Q: What does a learned potential, quasi-harmonic to first order, on a structure that the potential relaxed and DFT didn't give for Be3 Co5 Ge1 Si1 (R3m)?
A: The thermal expansion along c at 300 K by a learned potential is 9.7 10⁻⁶/K.

Task: estimate the r2SCAN meta-GGA result for the Al1 Os2 Ti1(100) surface (Fm-3m).
Answer: surface energy 3.03 J/m²